Task: estimate the DD-r2SCANH result for NaH2BS3O12 (space group P1).
Answer: theoretical bandgap energy 11.27 eV

Task: estimate the r2SCAN0 result for Cs2CaMgF6 (space group Fm-3m).
Answer: theoretical bandgap energy 10.91 eV

Q: What does r²SCAN give for Cd4OF6 (space group P-43m)?
A: The theoretical bandgap energy is 1.10 eV.

Q: What does HSE06 give for InGaF4 (space group P4/mbm)?
A: The theoretical bandgap energy is 4.03 eV.

Q: What does r2SCAN+rVV10 give for Mn2NiAl (space group P4mm)?
A: The theoretical bandgap energy is 0.00 eV.

Q: What does r²SCAN give for LaSI (space group Pbca)?
A: The theoretical bandgap energy is 2.66 eV.

Q: What does an optimally tuned hybrid give for LiCaP (space group P4/nmm)?
A: The theoretical bandgap energy is 2.06 eV.

Task: estimate the r²SCAN result for LiAg3SeS (space group P-6m2).
Answer: theoretical bandgap energy 0.61 eV